Simulation summary

We ran optB88-vdW//rev-vdW-DF2 on adsorbed CF2O on Ir(211) (remark: the same calculation in rev-vdW-DF2 missed its lab check) and found that its binding energy to the surface (negative if bound) is -1.11 eV and its E_f (vs. H2O(g), CH4(g), HF(g), H2(g)) is 1.57 eV. When AlCl on the Al-terminated (110) surface of Al3Ta is calculated with rev-vdW-DF2 (remark: this method missed its lab check; some starts fell apart, so it may be short-lived), the binding energy to the surface (negative if bound) is -1.48 eV and the formation energy w.r.t. Al(s) + HCl(g) + H2(g) is -1.09 eV. We ran r²SCAN+rVV10//rev-vdW-DF2 on cyclo[CH(SiH3)CHCHCHCH] adsorbed on Si-terminated IrSi(011) (axes b < a < c) (remark: the same calculation in rev-vdW-DF2 missed its lab check; some starts fell apart, so it may be short-lived) and found that its binding energy to the surface (negative if bound) is -2.06 eV and its E_f [SiH4(g)/CH4(g)/H2(g) reference] is 4.70 eV. When dicobalt hexacarbonyl tert-butylacetylene adsorbed on β-Si3N4(0001) with 6.0 F and 6.0 NH per nm² (coverage 0.67 per nm², intact) is calculated with RPBE-D3//r²SCAN+rVV10 (remark: not checked against measurements), the ΔE_ads (negative means binding) is -0.78 eV. We ran optB88-vdW//rev-vdW-DF2 on HCHO adsorbed on Hf/N-terminated HfN(100) (remark: the same calculation in rev-vdW-DF2 missed its lab check; the program warned about an electronic state) and found that its binding energy to the surface (negative if bound) is -2.55 eV and its E_f [CH4(g)/H2O(g)/H2(g) reference] is -0.28 eV. We ran optB88-vdW//rev-vdW-DF2 on AlH2(Me-amd) adsorbed on Ni(111) (Me-amd: N,N'-dimethylacetamidinate) (remark: the same calculation in rev-vdW-DF2 missed its lab check; some starts fell apart, so it may be short-lived) and found that its binding energy to the surface (negative if bound) is -2.10 eV and its E_f (vs. Al(s), CH4(g), NH3(g), H2(g)) is 1.73 eV. We ran vdW-DF2 on WF6 adsorbed on bare NiSi(010), in the setting Pnma, whose b is the shortest axis (coverage 0.89 per nm², intact) (remark: not checked against measurements; partly dissociated, with a bond stretched by over 18%; the thin slab distorts; the surface is metastable, as it has a lower form; at best metastable, as a reacted form is lower in r2SCAN+rVV10) and found that its ΔE_ads (negative means binding) is -0.69 eV. When adsorbed CH3F on Co(0001) is calculated with r²SCAN+rVV10//rev-vdW-DF2 (remark: the same calculation in rev-vdW-DF2 missed its lab check), the binding energy to the surface (negative if bound) is -0.32 eV and the E_f [CH4(g)/HF(g)/H2(g) reference] is 0.88 eV. We ran ωB97M-V//r²SCAN+rVV10 on Mo(NtBu)2(NMe2)2 adsorbed on α-cristobalite SiO2(101) with 4.9 single silanols per nm² (coverage 0.61 per nm², intact) (remark: the same calculation in r2SCAN+rVV10 missed its lab check) and found that its ΔE_ads (negative means binding) is -1.17 eV. We ran r²SCAN+rVV10//rev-vdW-DF2 on CH3Cl on the Al-terminated (100) surface of RuAl (remark: the same calculation in rev-vdW-DF2 missed its lab check) and found that its binding energy to the surface (negative if bound) is -0.40 eV and its E_f [CH4(g)/HCl(g)/H2(g) reference] is 0.54 eV. When WF6 on the (0001) surface of θ-TaN with a full NH layer in the positions of the next N (coverage 1.12 per nm², intact) is calculated with vdW-DF2 (remark: not checked against measurements; an idealized termination), the ΔE_ads (negative means binding) is -0.99 eV. We ran r²SCAN+rVV10 on AlMe2Cl adsorbed on bare Si(111), with adatoms and rest atoms (2×2) (coverage 0.65 per nm², intact) (remark: this method missed its lab check; partly dissociated, with a bond stretched by over 18%; counts from the monomer, though the vapour can be largely dimers; at best metastable, as a reacted form is lower in r2SCAN+rVV10) and found that its ΔE_ads (negative means binding) is -1.53 eV.